r²SCAN+rVV10 run on Ba3Sr3As2P4 [P-62m], (11-20) surface, ending in half a plane of Sr over 2 Sr, from the bulk band edges finished: E_vac − E_CBM = 1.6 eV
r²SCAN+rVV10 with HSE06 band edges run on Bi3InSn2Se8 [C2/m], Pm on Sn's site, in the growth that favours it most finished: formation energy at the VBM for charge state +1 = -0.08 eV, formation energy at the VBM for charge state 0 = 0.57 eV, formation energy at the VBM for charge state -1 = 1.94 eV
DFT-r2SCAN run on cubic InNbF₆ [Fm3̄m, #225], (110) surface plane, terminated by 2 F over InNbF₂ finished: energy of filled surface states above the top of the valence band = 0.50 eV, isotropic surface stress f (tensile positive) = 0.3 N/m
DFT-r2SCAN run on rhombohedral Rb₂PbCr₂O₈ [R3̄m, #166], (112̄0) surface plane, terminated by 2 O over Rb₂PbCr₂O₄ finished: energy of filled surface states above the top of the valence band = 0.30 eV, isotropic surface stress f (tensile positive) = -0.1 N/m
r²SCAN+rVV10 run on Cs2HgI4 [P21/m], (10-1) surface, ending in Cs over I, from the bulk band edges finished: E_vac − E_CBM = 3.1 eV
DFT-r2SCAN run on Ba3Sn5 [Cmcm], (110) surface, ending in Sn over Sn and 2 Ba finished: surface relaxation Δz of the outer Sn atoms (relative to the slab center, outward positive) = 0.10 Å
DFT-r2SCAN run on tetragonal CePd₂As₂ [I4/mmm, #139], (101) surface plane, terminated by As over Pd finished: surface relaxation Δz of the outer As atoms (relative to the slab center, outward positive) = -0.05 Å
r²SCAN+rVV10 with HSE06 band edges run on Mg4Te3S [Pmn21], V on Mg's site, site 2a at 0 0.83 0.45 finished: charge-state transition level (+1/0) referenced to the VBM = 1.40 eV, charge-state transition level (+1/0) under the CBM = 1.94 eV, charge-state transition level (0/-1) referenced to the VBM = 3.20 eV, charge-state transition level (0/-1) under the CBM = 0.14 eV
DFT-HSE06 run on orthorhombic GaAsO₄ [C222₁, #20], (110) surface plane, terminated by GaO over O, from the bulk band edges finished: E_vac − E_CBM = 4.6 eV
DFT-r2SCAN run on Y3Mg3RhCuZn [P-6], (11-20) surface, ending in Mg over Y finished: work function φ = 3.2 eV
r²SCAN+rVV10 run on NiPSe4 [C2/m] finished: net moment μ_net of the free-standing layer = 0.51 μB per formula unit, monolayer thickness between outermost atomic centers = 2.84 Å, interlayer spacing in the crystal = 5.98 Å, minimum interlayer atom–atom distance = 3.67 Å
r²SCAN+U run on YTi₀.₁₂₅Al₀.₈₇₅O₃ [Pnma, #62], chemically disordered alloy finished: avg. NN spacing (Ti–O) = 2.01 Å, avg. NN spacing (Al–O) = 1.92 Å
DFT-r2SCAN run on monoclinic Rb₂GeB₄O₉ [P2₁, #4], (100) surface plane, terminated by O over O, from the bulk band edges finished: E_vac − E_CBM = 1.0 eV
DFT-HSE06 run on BiSbTe3 [P2/m], Sb vacancy finished: charge-state transition level (+1/-3) referenced to the VBM = 0.17 eV, charge-state transition level (+1/-3) under the CBM = 0.48 eV
DFT-HSE06 run on low quartz (SiO₂), complex formed by boron replacing silicon and hafnium replacing silicon (BSi–HfSi) (remark: shallow levels aren't counted) finished: lower limit of the stable charge-state range = -1 e
DFT-HSE06 run on rhombohedral BaAl₂O(BO₃)₂ [R32, #155], (0001) surface plane, terminated by half a layer of Ba over O₃B, from the bulk band edges finished: ionization potential (IP) = 5.2 eV
DFT-HSE06 run on InTa₀.₁Nb₀.₉O₄ [P2/c, #13], chemically disordered alloy finished: energy gap E_g from the VBM to the CB valley at k ≈ (0.04, 0.5, −0.13) = 4.91 eV, energy gap to the conduction band edge at the zone-boundary point k = (0, 0.5, 0) = 4.92 eV, energy gap E_g from the VBM to the CB valley at k ≈ (0.23, 0, −0.4) = 4.92 eV, energy gap E_g from the VBM to the CB valley at k ≈ (0.27, 0.5, −0.36) = 5.11 eV
r²SCAN with HSE06 band edges run on monoclinic GaVO₄ [C2/m, #12], hydrogen interstitial defect (Hᵢ) finished: zero-phonon line energy E_ZPL for capture of a hole by the defect with charge 0 = 2.65 eV, d_FC (hole capture, initial charge state 0) = 0.88 eV, photoluminescence peak energy for radiative recombination of a valence-band hole with the defect in charge state 0 = 1.78 eV, luminescence band width at 300 K for capture of a hole by the defect with charge 0 = 0.62 eV
DFT-HSE06 run on CsCu2Sc3Te6 [C2/m], (010) surface, ending in CsCu2Sc3Te6 over CsCu2Sc3Te6, from the bulk band edges finished: E_vac − E_CBM = 3.9 eV
r²SCAN+U run on β-CrPO₄, neutral chromium vacancy (VCr), Cr-rich limit finished: change in total magnetic moment = 4 μB
r²SCAN+rVV10 with HSE06 band edges run on orthorhombic CdZn₃Se₄ [Amm2, #38], chromium replacing zinc (CrZn), reduced coordinates (0.5, 0.25, 0.25), position 4e finished: emission bandwidth at 300 K for electron capture by a center of charge +1 = 0.29 eV
r²SCAN with HSE06 band edges run on trigonal CaTiTeO₆ [P312, #149], niobium replacing titanium (NbTi) finished: number of unpaired electrons (q = +1) = 0.00, number of unpaired electrons (q = 0) = 1, number of unpaired electrons (q = -1) = 0.00
r²SCAN+rVV10 with HSE06 band edges run on monoclinic Li₂HPO₃·H₂O [P2₁/c, #14], fluorine replacing oxygen (FO), reduced coordinates (0.26, 0.14, 0.25), position 4e finished: charge-state transition level (+1/-1) referenced to the VBM = 3.81 eV, charge-state transition level (+1/-1) under the CBM = 4.10 eV
r²SCAN+rVV10 with HSE06 band edges run on chalcopyrite AgAlTe₂ finished: Fermi-level limit for hole doping measured upward from the top of the valence band = -0.21 eV, n-type pinning energy below the conduction band minimum = 1.10 eV